{"compound": "amorphous oxide with a metal composition of In:Ga:Zn = 1:1:4", "system": "O atom (of a hydroxyl; neighbours Zn at 2.03 Å (which has 4 O), Zn at 2.05 Å (4 O), Zn at 2.10 Å (4 O); H at 1.003 Å; 1.0 Å from the defect) at interstitial H (charge -1; as a hydroxyl; nearest metals Zn at 2.5 Å, Zn at 2.5 Å, Zn at 2.5 Å, Zn at 2.6 Å and Zn at 3.1 Å)", "method": "r2SCAN ΔSCF", "remark": "a learned potential made the glass; metals trap two of the electrons, and in HSE06 such forms are almost never as stable as charge +1; without the cell's charged background, about 0.2 eV higher per unit of positive charge", "core-level O 1s binding-energy shift (relative to its element's mean in the defect-free film) [eV]": 1.43}
{"compound": "Si-I", "system": "Mg at a substitutional site (Mg_Si), in its lowest form at each charge", "method": "HSE", "remark": "the spin is unsure", "change in formation energy at a hydrostatic volume change of -1.5% (charge +1, Fermi level at the valence band top) [meV]": 115, "change in formation energy at a hydrostatic volume change of +1.5% (charge +1, Fermi level at the valence band top) [meV]": -115, "change in formation energy at -2% biaxial strain in the (001) plane in the most favourable orientation (charge +1, Fermi level at the valence band top) [meV]": 247, "change in formation energy at +2% biaxial strain in the (001) plane in the most favourable orientation (charge +1, Fermi level at the valence band top) [meV]": -62, "change in formation energy at -1% strain under uniaxial stress along [110] in the most favourable orientation (charge +1, Fermi level at the valence band top) [meV]": 113, "change in formation energy at +1% strain under uniaxial stress along [110] in the most favourable orientation (charge +1, Fermi level at the valence band top) [meV]": -11}
{"compound": "excess hydrogen atom in a-Ta36Si14N50", "system": "mean over cells, without zero-point energy", "method": "PBEsol on rescaled r2SCAN geometries", "remark": "not checked against measurements; a cell of the glass isn't fully settled; for H in metallic glasses such barriers are mostly above the measured ones; a learned potential made the glass", "activation energy of permeation (per atom, from H2 gas) [eV]": 0.95, "activation energy of diffusion [eV]": 1.49}
{"compound": "SiBr2CH3* → SiBrCH3* + Br* on Mo(110)", "method": "rev-vdW-DF2", "remark": "this method missed its lab check; a reactant or product has no intact minimum; further bonds break past the saddle", "activation barrier from the adsorbed reactant [eV]": 0.12}
{"compound": "AlN(0001), with NH2 on three in four of the top Al atoms and NH3 on the rest, carrying the product of N-H* + Mo(NtBu)2(NMe2)2 → N-Mo(NtBu)2(NMe2)* + HNMe2", "system": "reaction Mo(NtBu)2(NMe2)* + H2 → MoH(NtBu)2* + HNMe2, 1.00 nm² cell, gas at 10 Pa", "method": "transition-state theory on r2SCAN+rVV10", "remark": "not checked against measurements; the adsorbed and transition states count from slightly different forms of the surface; the polar slab has an unscreened field; the precursor's own reaction is doubtful; the reference surface relaxed to a lower form", "Arrhenius activation energy of the reaction from the adsorbed state (250 °C) [eV]": 1.68, "log10 of the prefactor of the reaction from the adsorbed state in s⁻¹ (250 °C)": 9.3, "log10 of the rate constant of the reaction from the adsorbed state in s⁻¹ (250 °C)": -6.9}
{"compound": "AlCl2I* → AlCl2* + I* on Al/Ir-terminated IrAl(110)", "method": "r2SCAN+rVV10//rev-vdW-DF2", "remark": "the same calculation in rev-vdW-DF2 missed its lab check; the top lies below the separated reactants or products", "activation barrier from the adsorbed reactant [eV]": -0.01, "energy of the transition state relative to the gas-phase reactant [eV]": -3.04}
{"compound": "(102) twin boundary of MnP-structured NiSi", "method": "RPBE", "remark": "not checked against measurements", "work of separation [J/m²]": 2.79}
{"compound": "InGaZnO4 (amorphous, low density, 4.75 g/cm³)", "system": "O atom (bonded to 2 In and 2 Ga; 3.05 Å from the defect) at an O vacancy (charge 0; the missing O was bonded to 3 In; nearest metals In at 1.7 Å, In at 1.9 Å, In at 2.0 Å, Zn at 3.1 Å and Zn at 3.4 Å)", "method": "r²SCAN", "remark": "not checked against measurements; a learned potential made the glass; with the core hole its sign may differ", "initial-state O 1s binding-energy shift (relative to its element's mean in the defect-free film) [eV]": -0.20, "initial-state O 1s binding-energy shift (relative to the same atom without the defect) [eV]": 0.17}
{"compound": "bare m-HfO2(-111) surface", "system": "etch step PF3(g) → F (on 1 Hf) + PF2 (on 2 Hf and 1 O) (PF3 breaking its P-F bond), 1.31 nm² cell", "method": "HSE06-D3(BJ)//r2SCAN+rVV10", "remark": "not checked against measurements", "reaction energy (from the separated reactants to the product) [eV]": -1.41}
{"compound": "Ca and Zr co-doped wurtzite GaN (8.33% and 8.33% of cation sites, respectively)", "system": "stress-free, one quasi-random Ga40Ca4Zr4N48 cell, lowest unconstrained path found for polarization reversal in 48 formula units", "method": "LDA", "remark": "not checked against measurements", "switching barrier [meV per formula unit]": 91.3}
{"compound": "clean (100) surface of TiN", "system": "reaction MoO2Cl2 → MoO2Cl* + Cl*, 1.16 nm² cell", "method": "RPBE//r2SCAN+rVV10", "remark": "not checked against measurements", "reaction energy (from the separated reactants to the adsorbed products) [eV]": -2.01}
{"compound": "bare Cu(111)", "system": "reaction [C2H3O2]* + HfCp(NMe2)3 → NMe2* + [C2H3O2]Hf(C5H5)(NMe2)2* (HfCp(NMe2)3 = (cyclopentadienyl)tris(dimethylamido)hafnium) at a full inhibitor layer of acetic acid (bound by AcOH → C2H3O2* + ½ H2; 6.7 per nm²), less one molecule per cell,, 1.48 nm² cell", "method": "rev-vdW-DF2//r2SCAN+rVV10", "remark": "not checked against measurements; an unconfirmed saddle", "transition-state energy (relative to the separated reactants) [eV]": 1.30, "activation barrier (from the adsorbed state) [eV]": 1.79}
{"compound": "ScH3⁺(g) dissociating from its rearranged geometry to ScH2⁺(g) and H(g)", "method": "ωB97M-V//ωB97X-D3(BJ)", "remark": "not checked against measurements; a ground state's spin is unsure", "dissociation energy at 0 K [eV]": 2.43}
{"compound": "amorphous oxide with a metal composition of In:Ga:Zn = 4:2:3", "system": "Zn atom (bonded to 4 O; 3.99 Å from the defect) at interstitial H (charge +1; as a hydroxyl; nearest metals Zn at 2.2 Å, Zn at 2.6 Å, In at 2.6 Å, In at 2.7 Å and In at 2.8 Å)", "method": "LAK on r2SCAN geometries", "remark": "such values missed their lab check; a learned potential made the glass", "quadrupole coupling C_Q of ⁶⁷Zn [MHz]": -18.2}
{"compound": "Ru (0001), bare", "system": "reaction HfCl4 → HfCl3* + Cl* at a full inhibitor layer of 1,2,4-triazole (bound by triazole → C2H3N3*; 3.8 per nm²), 1.57 nm² cell", "method": "r2SCAN+rVV10", "remark": "an unconfirmed saddle; the inhibitors move aside, over an unknown barrier", "reacting Hf-Cl distance at the transition state [Å]": 3.58, "reacting Hf-Ru distance at the transition state [Å]": 4.43, "reacting Cl-Ru distance at the transition state [Å]": 2.39}
{"compound": "yttrium-doped tetragonal Hf0.5Zr0.5O2 (space group P42/nmc) with Y on 6.25% of its cation sites and compensating vacancies on 1.56% of its O sites", "system": "clamped to the polar phase's (001) plane at +1% biaxial strain, in its own lowest orientation, one quasi-random Hf15Zr15Y2O63 cell", "method": "r²SCAN", "remark": "not checked against measurements; the tetragonal cell is distorted, and is tetragonal only on average", "mean optical permittivity": 4.76}
{"compound": "gas-phase ion-pair formation e⁻ + GeMe3(iPr) → GeMe3⁻ + iPr⁺ + e⁻", "method": "ωB97M-V//ωB97X-D3(BJ)", "remark": "not checked against measurements", "thermochemical threshold energy at 0 K [eV]": 9.16}
{"compound": "polar orthorhombic (Pca21) Hf0.5Zr0.5O2 with Ta on 6.25% of the cation sites and N on 3.12% of the anion sites", "system": "stress-free, one quasi-random Hf15Zr15Ta2O62N2 cell", "method": "r²SCAN", "mean static permittivity (at fixed strain)": 24.4, "static permittivity along the long axis a (at fixed strain)": 21.0, "static permittivity along b (at fixed strain)": 26.5, "static permittivity along the polar axis c (at fixed strain)": 25.7}
{"compound": "P2O5-SiO2 glass with an atomic ratio Si:P of 8:1 (model composition Si32P4O74)", "system": "reaction Si-O + HBr → Si-Br + H-O of one molecule with one Si-O bond, mean over 3 typical bonds", "method": "PBE0-D3(BJ) on r2SCAN+rVV10 geometries", "remark": "the same calculation in r2SCAN+rVV10 missed its lab check on reaction energies; the glass is a bond-switching model; at some sites the attacked bond doesn't fully break", "reaction energy (from the free gas and the empty glass, negative if favourable) [eV]": 1.06}
{"compound": "reaction Cu(acac)2* → Cu(CH3C(O)CHC(CH2)O)(acac)* + H* on Al-terminated θ-CuAl2(001) precovered with 1.1 acac per nm²", "system": "1.83 nm² cell, acac: acetylacetonate", "method": "RPBE//rev-vdW-DF2", "energy of the transition state relative to the gas-phase reactant [eV]": -0.81}
{"compound": "ZrO2:Si in the polar orthorhombic phase at 6.25% cation substitution, the dopants filling adjacent (010) cation planes in turn", "system": "stress-free, Zr30Si2O64 cell, single domain, axis 1 the long one and 3 along the polarization as counted from fluorite", "method": "GGA-PBEsol", "remark": "not checked against measurements", "elastic constant C11 [GPa]": 309, "elastic constant C22 [GPa]": 359, "elastic constant C33 [GPa]": 354, "elastic constant C23 [GPa]": 130, "elastic constant C13 [GPa]": 103, "elastic constant C12 [GPa]": 132}
{"compound": "clean α-Al2O3(0001)", "system": "N atom (in C8H24N4Ta; bonded to 2 C and Ta, and to Al of the surface; one of 2 alike) of reacted Ta(NMe2)5 (split into C8H24N4Ta (on Al and O) and C2H6N (on Al)), coverage 0.73 per nm²", "method": "r2SCAN ΔSCF on r2SCAN+rVV10 geometries", "remark": "its lab check passed, but had no case like this; other products may be lower", "core-level N 1s binding energy (from the vacuum level of the adsorbate-free surface, calibrated to one measured line) [eV]": 404.31}
{"compound": "an O vacancy in amorphous In-Ga oxide (In:Ga = 1:2)", "system": "180-atom sample no. 6", "method": "HISS", "remark": "a learned potential made the glass; not checked against measurements", "transition level below conduction band (+2/0, between each charge's most stable site) [eV]": 0.15}
{"compound": "Ga2O3 (amorphous)", "system": "O atom (bonded to 3 Ga; 3.50 Å from the defect) at interstitial H (charge -1; as a hydroxyl; nearest metals Ga at 2.4 Å, Ga at 2.6 Å, Ga at 2.7 Å, Ga at 2.8 Å and Ga at 2.9 Å)", "method": "LAK on r2SCAN geometries", "remark": "such values missed their lab check; a learned potential made the glass; metals trap two of the electrons, and in HSE06 such forms are almost never as stable as charge +1; includes a lasting rearrangement of the glass", "quadrupole coupling C_Q of ¹⁷O [MHz]": 5.08}
{"compound": "Ni(111) with adsorbed SiCl4 and no other surface species or termination layer", "system": "coverage 1.20 per nm², reacted: split into SiCl2 (on Ni) and 2 × Cl (on Ni), 2 Si-Cl bonds opened", "method": "vdW-DF2", "remark": "the same calculation in r2SCAN+rVV10 missed its lab check; other products may be lower", "reactive adsorption energy from the gas (negative if exothermic) [eV]": -1.48}
{"compound": "gas-phase reaction SiF3 → SiF2 + F", "method": "PBE0-D3(BJ)", "Si-F distance to the leaving ligand in the reactant [Å]": 1.581, "total Wiberg-Mayer bond order to the leaving ligand": 0.73, "relaxed force constant of the bond that breaks [N/m]": 555, "Bader charge on the leaving ligand in the reactant [e]": -0.85, "electronic dissociation energy to unrelaxed fragments [kJ/mol]": 451}
{"compound": "wurtzite GaN", "space_group": "P63mc", "system": "O on N's site next to interstitial F, charge +1, spin 1/2, about C1 symmetry, nucleus: O with 4 Ga at 1.94 to 2.14 Å, part of the defect, 3.91 Å from the atom with the most spin", "method": "HSE", "remark": "this charge is never the stable one", "isotropic ¹⁷O hyperfine coupling a [MHz]": 0.33, "axial ¹⁷O hyperfine coupling b (A∥ = a + 2b) [MHz]": -0.37, "quadrupole coupling eQVzz/h of ¹⁷O [MHz]": -2.35, "field-gradient asymmetry η": 0.87, "net spin on the atom (in its Voronoi cell) [electrons]": 0.001, "net p spin on the atom (in its PAW sphere) [electrons]": 0.001}
{"compound": "wurtzite AlN with Mg on 25% of the cation sites and Zr on 25% of the cation sites, with the dopants filling adjacent basal planes in turn", "system": "stress-free, Al24Mg12Zr12N48 cell", "method": "LDA", "longitudinal sound speed along c at open circuit [km/s]": 7.98}
{"compound": "Co", "space_group": "#225", "system": "free-standing 1.8 nm thick (111) film, 9 atomic layers, 300 K, current along [1-21]", "method": "RPBE on rescaled PBEsol geometries", "remark": "not checked against measurements; a lower magnetic state may have been missed", "ballistic conductance per width (Fermi level shifted by -0.2 eV) [G₀/nm]": 26.5, "ballistic conductance per width (Fermi level shifted by -0.1 eV) [G₀/nm]": 26.4, "ballistic conductance per width (Fermi level shifted by +0.1 eV) [G₀/nm]": 29.4, "ballistic conductance per width (Fermi level shifted by +0.2 eV) [G₀/nm]": 30.5}
{"compound": "gaseous SiH(OH)", "system": "name: hydrido(hydroxo)silicon", "method": "ωB97M-V//ωB97X-D3(BJ)", "change in the cation's energy on relaxing from the neutral's geometry [eV]": -0.33, "change in the anion's energy on relaxing from the neutral's geometry [eV]": -0.09}
{"compound": "gas-phase dissociation aniline → C6H6N (SMILES [NH]c1ccccc1) + H", "method": "B2GP-PLYP-D3(BJ)//ωB97X-D3(BJ)", "remark": "not checked against measurements; spin-contaminated", "bond dissociation energy at 0 K [eV]": 3.99}
{"compound": "amorphous In-Ga-Zn oxide (In:Ga:Zn = 2:1:1)", "system": "Ga atom (bonded to 4 O; 3.42 Å from the defect) at interstitial H (charge -1; as a hydroxyl; nearest metals In at 2.5 Å, Zn at 2.5 Å, In at 2.6 Å, In at 2.6 Å and Zn at 2.7 Å)", "method": "HSE06 on r2SCAN geometries", "remark": "such values missed their lab check; a learned potential made the glass; metals trap two of the electrons, and in HSE06 such forms are almost never as stable as charge +1; the sign means little, as η is near 1", "quadrupole coupling C_Q of ⁷¹Ga [MHz]": 15.7}